Calculated properties

## Sc₂CrC₂ (001) surface (C2/m, monoclinic), 16.5 Å thick
r2SCAN meta-GGA results
density of states within about 0.2 eV of the Fermi level: 0.587 states/eV per atom

## In₂GaTe₃ (100) surface (I4/mmm, tetragonal), 4.3 Å thick
DFT (PBEsol) results
work function: 4.9 eV

## FeCoSi, (010) film, about 7 Å thick, with Hf for the outermost Co
r2SCAN meta-GGA results
remark: doubtful
density of states within about 0.2 eV of the Fermi level: 0.560 states/eV per atom
spin polarisation near the Fermi level: -24.32 %
largest spin moment on one atom: 2.774 μB

## CaIr₂Zn₄ (101) surface (I4/mmm, tetragonal), 12.3 Å thick
DFT-LDA results
work function: 4.2 eV

## Ga2BAs3 (I-4m2), neutral Ga-on-As antisite (next to 4 Ga), 54-atom cell, from the pure elements
r2SCAN meta-GGA results
remark: doubtful
formation energy: 1.9 eV

## La₄Ge₃ (I4̄3d, cubic), Laᵢ⁰ defect, supercell of 28 atoms, under lanthanum-rich conditions
SevenNet-0 (machine-learned potential) results
formation energy: 1.7 eV

## Mg₂HgZnS₄ (P3m1, trigonal), Tl_Hg defect, 1-in-4 replacement
r2SCAN meta-GGA results
lattice constant a: 3.999 Å
lattice constant c: 13.27 Å
mean distance from the doped site to its 4 nearest neighbours: 2.691 Å
change in volume per atom: 1.342 %

## Y2BiSbO8 (Cmmm), neutral O vacancy (next to 1 Sb and 2 Y), 24-atom cell
DFT (PBEsol) results
mean outward shift of the defect site's first shell of neighbours: 0.110 Å
largest shift of a host atom: 0.657 Å

## Mn₃Fe₃Sn₂ (Pm, monoclinic)
PET-OMat-S (machine-learned potential) results
transverse speed of sound in a polycrystal: 2.795 km/s
elastic Debye temperature: 377.2 K

## MgCd₃Te₄ (Amm2, orthorhombic), Bi_Cd defect (site 1 of 2), 16.7% Bi substitution
MGGAC results
net spin moment of the cell: 1.002 μB
largest spin moment on one atom: 0.366 μB

## Zn2TaN3 (Cmc21), (100) surface, 4.9 Å film
SCAN+rVV10 results
electron affinity: 3.2 eV

## HfZrSn₂Se₈ (P3̄m1, trigonal), P_Se defect (site 2 of 4), 1-in-24 replacement
vdW-DF2 results
remark: doubtful
net spin moment of the cell: 0.957 μB